{"formula": "InO", "sg": "I4/mmm", "case": "(100) surface, ending in InO over InO", "xc": "DFT-r2SCAN", "calculated band gap at the surface [eV]": 1.07}
{"formula": "ilmenite-type ZnSnO3", "sg": "R-3", "case": "(10-17) surface, ending in O over ZnO and SnO", "xc": "DFT-r2SCAN", "calculated band gap at the surface [eV]": 1.71}
{"formula": "YRhO₃(001) slab", "sg": "Pnma, no. 62", "case": "terminated by 2 O over O", "xc": "DFT-r2SCAN", "calculated band gap at the surface [eV]": 0.59}
{"formula": "BaSr₂AlO₄F(112) slab", "sg": "I4/mcm, no. 140", "case": "terminated by half a plane of Al₂F₂ over O", "xc": "DFT-r2SCAN", "calculated band gap at the surface [eV]": 3.65}
{"formula": "monoclinic ZnAs₂(110) slab", "case": "terminated by 2 Zn over As", "xc": "DFT-r2SCAN", "calculated band gap at the surface [eV]": 0.52}
{"formula": "KTb2CuS4", "sg": "Cmcm", "case": "(100) surface, ending in KTb2CuS4 over KTb2CuS4", "xc": "DFT-r2SCAN", "remark": "4f levels left out", "calculated band gap at the surface [eV]": 1.15}
{"formula": "wurtzite InAs(112̄0) slab", "sg": "P6₃mc, no. 186", "case": "terminated by InAs over InAs", "xc": "r2SCAN+rVV10", "calculated band gap at the surface [eV]": 0.18}
{"formula": "AlPSe₄(001) slab", "sg": "P4̄2c, no. 112", "case": "terminated by 2 Se over AlP", "xc": "r2SCAN+rVV10", "calculated band gap at the surface [eV]": 1.79}
{"formula": "Pb2MgWO6", "sg": "Fm-3m", "case": "(210) surface, ending in half a plane of Pb2O2 over MgWO4", "xc": "DFT-r2SCAN", "calculated band gap at the surface [eV]": 2.70}
{"formula": "LiB13C2", "sg": "Imma", "case": "(011) surface, ending in Li over 2 B", "xc": "DFT-r2SCAN", "calculated band gap at the surface [eV]": 0.00}
{"formula": "Ba₂CrO₄(100) slab", "sg": "Pnma, no. 62", "case": "terminated by O (out of BaO) over Ba (out of BaO) and Ba", "xc": "r2SCAN+U", "calculated band gap at the surface [eV]": 1.53}
{"formula": "SrMn(SeO3)2", "sg": "P21/c", "case": "(010) surface, ending in O over half a plane of Se, O and SrO", "xc": "r2SCAN+U", "calculated band gap at the surface [eV]": 3.24}
{"formula": "Al₂SiO₄F₂(100) slab", "sg": "Pnma, no. 62", "case": "terminated by half a plane of O₂F₄ over 2 Al", "xc": "DFT-r2SCAN", "calculated band gap at the surface [eV]": 5.00}
{"formula": "FeTiTaO₆(110) slab", "sg": "P4₂nm, no. 102", "case": "terminated by 3 O over Fe₂Ti₂Ta₂O₆", "xc": "r2SCAN+U", "calculated band gap at the surface [eV]": 1.78}
{"formula": "C₁₆H₁₂MnN₂O₄(010) slab", "sg": "P1̄, no. 2", "case": "terminated by half a plane of H over half a plane of H and C", "xc": "r2SCAN+rVV10", "calculated band gap at the surface [eV]": 1.16}
{"formula": "Y3GaS6", "sg": "Cmc21", "case": "(010) surface, ending in 2 S over S", "xc": "DFT-r2SCAN", "calculated band gap at the surface [eV]": 1.39}
{"formula": "Ba₅Bi₃O(100) slab", "sg": "I4/mcm, no. 140", "case": "terminated by 2 Ba over Bi", "xc": "r2SCAN+rVV10", "calculated band gap at the surface [eV]": 0.36}
{"formula": "Ca₃Al₂P₄(110) slab", "sg": "C2/c, no. 15", "case": "terminated by Ca over P", "xc": "DFT-r2SCAN", "calculated band gap at the surface [eV]": 1.56}
{"formula": "Zn2AlO2N", "sg": "Cmc21", "case": "(010) surface, ending in AlN over Zn2O2", "xc": "DFT-r2SCAN", "calculated band gap at the surface [eV]": 1.69}
{"formula": "CoSeO4·5H2O", "sg": "P-1", "case": "(011) surface, ending in O (out of OH2) over 2 H (out of OH2) and H", "xc": "r2SCAN+U+rVV10", "calculated band gap at the surface [eV]": 3.34}
{"formula": "Ba₃Lu₄O₉(101̄1) slab", "sg": "R32, no. 155", "case": "terminated by 2 O over Ba", "xc": "DFT-r2SCAN", "calculated band gap at the surface [eV]": 3.08}
{"formula": "La₃AgGeS₇(112̄0) slab", "sg": "P6₃, no. 173", "case": "terminated by half a plane of Ag₂Ge₂S₂ over S", "xc": "DFT-r2SCAN", "calculated band gap at the surface [eV]": 1.90}
{"formula": "K₂Mn(SO₄)₂·2H₂O(100) slab", "sg": "P1̄, no. 2", "case": "terminated by O over O, O and H", "xc": "r2SCAN+U", "calculated band gap at the surface [eV]": 4.49}
{"formula": "CaAsO₃(100) slab", "sg": "P1̄, no. 2", "case": "terminated by 2 O over O", "xc": "DFT-r2SCAN", "calculated band gap at the surface [eV]": 4.41}
{"formula": "MnCN2", "sg": "R-3m", "case": "(11-20) surface, ending in MnCN2 over MnCN2", "xc": "DFT-r2SCAN", "calculated band gap at the surface [eV]": 1.92}
{"formula": "La₂ZrS₅(100) slab", "sg": "Pnma, no. 62", "case": "terminated by S over S and 2 La", "xc": "DFT-r2SCAN", "calculated band gap at the surface [eV]": 1.42}
{"formula": "K₂Na₂IrO₄(102̄) slab", "sg": "P2₁/c, no. 14", "case": "terminated by K over Na", "xc": "DFT-r2SCAN", "calculated band gap at the surface [eV]": 1.21}
{"formula": "CuPS₃(101) slab", "sg": "P4₂/mnm, no. 136", "case": "terminated by S over Cu", "xc": "DFT-r2SCAN", "calculated band gap at the surface [eV]": 1.41}
{"formula": "Te₂Se(112̄0) slab", "sg": "R3m, no. 160", "case": "terminated by Te₂Se over Te₂Se", "xc": "r2SCAN+rVV10", "calculated band gap at the surface [eV]": 0.43}
{"formula": "CuSeO₄·5H₂O(001) slab", "sg": "P1̄, no. 2", "case": "terminated by half a plane of Cu over O", "xc": "r2SCAN+rVV10", "calculated band gap at the surface [eV]": 0.61}
{"formula": "Bi2(SeO3)3", "sg": "P21/c", "case": "(10-1) surface, ending in O over O and 2 Se", "xc": "DFT-r2SCAN", "calculated band gap at the surface [eV]": 3.74}
{"formula": "SrSn₂O₃(010) slab", "sg": "Pcca, no. 54", "case": "terminated by 2 Sn over 3 O", "xc": "r2SCAN+rVV10", "calculated band gap at the surface [eV]": 2.26}